Calculations on monoclinic Cs3CaCe2S6 (#12) with r2SCAN+rVV10 yield a volume of 30.3 Å³/atom.
Calculations on orthorhombic KGdMnSe3 (#63) with r2SCAN+rVV10 yield a volume of 27.7 Å³/atom.